Calculated properties

compound  symmetry  case  method  remark  result
In2Sn3S7  No. 11  -  r²SCAN with spin–orbit coupling  The undoped crystal's own electrons and holes change the coefficient by 10 μV/K or more up to 10¹⁸ per cm³ at 600 K and up to 10¹⁹ at 900 K, and the second set's often at heavier doping and lower temperature too. Those values hang on the gap, and on giving electrons and holes the same relaxation time. r2SCAN usually makes a gap too narrow. HSE06 gives these bands a gap of 1.02 eV  σ/τ at zero doping and T = 300 K 4.9e-06 ×10¹⁸ per Ω m s
Ca3BN3  No. 123  -  HSE06 with spin–orbit coupling  -  intrinsic σ/τ along the a axis at 600 K 2e-05 ×10¹⁸ per Ω m s; ratio of c-axis electrical conductivity to relaxation time at 600 K without doping 1.6e-05 ×10¹⁸ per Ω m s
Ta2NiSe7  No. 12  electrons in the conduction band  r²SCAN with spin–orbit coupling  The undoped crystal's own electrons and holes change the coefficient by 10 μV/K or more up to 10²⁰ per cm³ at 300 K, up to 10²⁰ at 600 K and up to 10²¹ at 900 K, and the second set's often at heavier doping and lower temperature too. Those values, of which some even have their sign reversed, hang on the overlap, and on giving electrons and holes the same relaxation time. r2SCAN can close a real gap. HSE06 gives these bands no gap  S (900 K, doping 1e+18 cm⁻³) 6 μV/K; S (900 K, doping 1e+19 cm⁻³) 5 μV/K; S (900 K, doping 1e+20 cm⁻³) 0 μV/K
PbS(100) (Fm-3m) grown on Ba3In2O6(001) (I4/mmm)  -  -  r²SCAN+rVV10 with HSE06 band edges  this method missed its lab check  conduction band offset Ec(film) − Ec(substrate) 0.47 eV
FeNi3  No. 44  -  r²SCAN with spin–orbit coupling  -  Fe orbital magnetic moment (spin quantization axis along b) 0.060 μ_B; orbital contribution to the Fe magnetic moment with spins oriented along the a axis 0.053 μ_B
Heusler Rh2MnGe  Fm-3m  neutral Ge vacancy, Ge-rich  r2SCAN  ends as Mn on Ge's site beside a vacancy of Mn  ΔM_net -3.6 μ_B
In3AsSe3  Cm  -  r²SCAN+rVV10  -  root-mean-square displacement of In along one axis at 0 K 0.044 Å; root-mean-square displacement of As along one axis at 0 K 0.044 Å; root-mean-square displacement of Se along one axis at 0 K 0.049 Å
BaZn2O3  No. 71  Zn interstitial, in the growth regime where the defect forms most readily  r²SCAN with HSE06 band edges  -  formation energy (EF = Eg/2) 2.39 eV
rhombohedral LaAlO3  No. 167  substitutional Sr on the La site complexed with substitutional N on the O site  r2SCAN  -  triple donor level (+2/+3) above Ev -0.08 eV; double acceptor level (-2/-1) above Ev 1.49 eV
LaTe2  Pma2  electrons  r²SCAN with spin–orbit coupling  The undoped crystal's own electrons and holes change the coefficient by 10 μV/K or more up to 10²⁰ per cm³ at 300 K, up to 10²⁰ at 600 K and up to 10²¹ at 900 K, and the second set's often at heavier doping and lower temperature too. Those values, of which some even have their sign reversed, hang on the overlap, and on giving electrons and holes the same relaxation time. r2SCAN can close a real gap. HSE06 gives these bands no gap  peak τ-scaled power factor σS²/τ at 300 K 12 ×10¹⁰ W/(m K² s)
Sc3Pd2PtGa3  No. 189  -  r2SCAN  -  EFG tensor eigenvalue Vzz for Pt 20.0 ×10²¹ V/m²; ηQ(Pt) 0.00
Fd-3m Bi2Ru2O7(100) on I4/mmm WSi2(001)  -  -  r²SCAN+rVV10  the work of separation and contact potential missed their lab checks  interfacial work of separation 2.14 J/m^2; contact potential difference Φ(film) − Φ(substrate) 0.38 eV
CrTi2F9  No. 5  -  GW (G0W0@r²SCAN)  -  theoretical band-gap energy 1.66 eV
Ti5Fe4Cu  No. 123  -  r²SCAN with spin–orbit coupling  -  MAE/V -0.036 MJ/m³; E_MAE -0.0074 meV per magnetic atom
Zn4InGaO7  No. 194  electrons in the conduction band  HSE06 with spin–orbit coupling  -  S (600 K, doping 1e+18 cm⁻³) -406 μV/K; S (600 K, doping 1e+19 cm⁻³) -215 μV/K; S (600 K, doping 1e+20 cm⁻³) -71 μV/K
NiGa2Te4  No. 1  -  r²SCAN+rVV10  -  root-mean-square displacement of Ni along one axis at 298 K 0.119 Å; root-mean-square displacement of Ga along one axis at 298 K 0.118 Å; root-mean-square displacement of Te along one axis at 298 K 0.114 Å
HfS2(0001) (P-3m1)/Ga2S3(010) (Cc)  -  -  r²SCAN+rVV10  -  interfacial work of separation 0.26 J/m^2; minimum interfacial distance 3.41 Å; interface dipole potential -0.07 eV
KHgF4  No. 140  -  r2SCAN  -  EFG tensor eigenvalue Vzz for Hg 25.5 ×10²¹ V/m²; ηQ(Hg) 0.39
Zr2Co2Zn  Immm  -  r²SCAN with spin–orbit coupling  -  MAE/V 0.084 MJ/m³; E_MAE 0.021 meV per magnetic atom
Ta2Te3(20-1) (C2/m) contact on PbTe(100) (Fm-3m)  -  -  r²SCAN+rVV10 with HSE06 band edges  this method failed a lab check: a barrier's change between two metals on one substrate  Ec − EF at the interface 0.15 eV; EF − Ev at the interface 0.05 eV
Ca5SbP2  No. 140  -  r²SCAN+rVV10  -  Ca–P nearest-neighbor distance 2.80 Å; Ca–Sb nearest-neighbor distance 3.40 Å
Sc4Co2Ni  No. 166  -  r²SCAN with spin–orbit coupling  -  MAE/V 0.0042 MJ/m³; E_MAE 0.0016 meV per magnetic atom
double perovskite Ba2TmNbO6  -  substitutional F on the O site, in the growth regime where the defect forms most readily  r²SCAN with HSE06 band edges  further charges may be stable  formation energy (EF = Eg/2) -0.98 eV
Ba2CaZn  P4/mmm  -  r2SCAN  -  EFG tensor eigenvalue Vzz for Ba -0.38 ×10²¹ V/m²; ηQ(Ba) 0.00; absolute value of eQV_zz/h at the barium nucleus 2.17 MHz; highest nuclear quadrupole resonance frequency of barium 1.09 MHz; EFG tensor eigenvalue Vzz for Ca 0.12 ×10²¹ V/m²; ηQ(Ca) 0.00
davidlloydite (Zn3(AsO4)2·4H2O)  -  holes in the valence band  HSE06 with spin–orbit coupling  The holes are so heavy that they may hop rather than move in bands, which the calculation assumes  S (900 K, doping 1e+18 cm⁻³) 878 μV/K; S (900 K, doping 1e+19 cm⁻³) 680 μV/K; S (900 K, doping 1e+20 cm⁻³) 482 μV/K; S (900 K, doping 1e+21 cm⁻³) 284 μV/K
theta-Al2O3  No. 12  vacant O site complexed with a vacant O site  r2SCAN  v_O–v_O(+4) is lower with its parts further apart; v_O–v_O(+4) may not be converged; v_O–v_O(+3) is lower with its parts further apart  metastable transition level (+3/+4) above Ev 1.91 eV
Cu2ZnSnSeS3  P1  Sb on Sn's site  HSE06  -  donor level (0/+1) above Ev 0.61 eV; donor ionization energy (0/+1) 0.55 eV; acceptor ionization energy (-1/0) 0.99 eV; acceptor level (-1/0) below Ec 0.17 eV
TlNpI6  No. 12  -  r²SCAN+rVV10  -  average Bader volume of Tl 31.6 Å³; average Bader volume of Np 20.5 Å³; average Bader volume of I 50.2 Å³
Y11Mg9Pd4  Cmmm  -  r2SCAN  -  mean Bader charge on magnesium atoms -0.26 e
double perovskite Ca2GaTaO6  -  holes in the valence band  HSE06 with spin–orbit coupling  The holes are so heavy that they may hop rather than move in bands, which the calculation assumes  S (600 K, doping 1e+18 cm⁻³) 878 μV/K; S (600 K, doping 1e+19 cm⁻³) 679 μV/K; S (600 K, doping 1e+20 cm⁻³) 481 μV/K; S (600 K, doping 1e+21 cm⁻³) 286 μV/K
RbGdS2  No. 166  -  r²SCAN with spin–orbit coupling  -  MAE/V 0.038 MJ/m³; E_MAE 0.026 meV per magnetic atom
BaSrCa2  No. 8  -  r2SCAN  -  magnetic moment per atom 0.01 Bohr magnetons per atom